Simulation summary

compound  symmetry  system  theory  result
Pb₅SnS₄Se₂(101̄0) surface  P3̄m1  7.3 Å film  MS2  valence band maximum below the vacuum level 5.06 eV
RuPt  P4/mmm  -  vdW-DF3-opt1  DOS within ~0.2 eV of EF 1.373 states/eV per atom; average Fermi velocity 4.746 10⁵ m/s